DFT results

yttrium oxyiodide (P4/nmm) | HSE06@PBE | calculated minimum direct band gap: 4.722 eV
SnSi₃H, atomically thin sheet, F substitution at the outermost H sites | HSE03 | calculated minimum direct band gap: 1.191 eV
germanium disulfide (P4₂/nmc), atomically thin sheet, number of layers: 4 | PBEsol+D3 | calculated minimum direct band gap: 1.313 eV
MoSeTe (P63mc), sheet, 3 layers | GGA-PBE | calculated minimum direct band gap: 0.171 eV
hexagonal yttrium oxysulfide (P-3m1), (11-20)-oriented surface, 3.8 Å thick film | GGA-PBEsol | calculated minimum direct band gap: 2.727 eV
Cu₄OS (P-43m), (110)-oriented surface, 6.4 Å thick film | PBE+U | calculated minimum direct band gap: 1.081 eV
ordered Sc₀.₅Ga₀.₅N (P3m1), (11-20)-oriented surface, 5.1 Å thick film | HSE | calculated minimum direct band gap: 2.597 eV
ordered PbS₀.₆Te₀.₄ (R-3m), (11-20)-oriented surface, 4.3 Å thick film | DFT-LDA | calculated minimum direct band gap: 1.411 eV